DFT results

Task: estimate the r2SCAN+rVV10 result for a neutral Ca atom on Al's site in clean AlN(11-20) (1.07 nm² cell).
Answer: mean length of the Ca atom's bonds to the host (in the fifth atomic layer) 2.34 Å